Calculated properties

DFT-PBEsol predicts that strontium titanium ruthenium oxide (Sr$_{2}$TiRuO$_{6}$) (I4/m, #87) ((001) biaxial strain, ε = +1.6%) (remark: doubtful: the run may have ended in a false, metastable or unconverged electronic or spin state) has a shortest center-to-vertex distance in the Sr coordination polyhedron of 2.758 angstrom and a longest center-to-vertex distance in the Sr coordination polyhedron of 2.795 angstrom.
DFT-PBEsol predicts that BST 50/50 (BaSrTi$_{2}$O$_{6}$) (P4mm, #99) ((001) biaxial strain, ε = +3%) (remark: doubtful) has a shortest center-to-vertex distance in the Sr coordination polyhedron of 2.740 angstrom.
DFT-PBEsol gives Sr$_{3}$Zr$_{3}$Co$_{2}$Ni$_{2}$ intermetallic (Cm, #8) a shortest center-to-vertex distance in the Sr coordination polyhedron of 2.913 angstrom and a longest center-to-vertex distance in the Sr coordination polyhedron of 3.253 angstrom.
DFT-PBEsol predicts that strontium ruthenium zinc oxide (Sr$_{6}$Ru$_{2}$ZnO$_{12}$) (C2/m, #12) has a shortest center-to-vertex distance in the Sr coordination polyhedron of 2.380 angstrom and a longest center-to-vertex distance in the Sr coordination polyhedron of 2.891 angstrom.
DFT-r2SCAN gives Ba2SrTi3O9 (Cm) a shortest center-to-vertex distance in the Sr coordination polyhedron of 2.707 angstrom and a longest center-to-vertex distance in the Sr coordination polyhedron of 2.930 angstrom.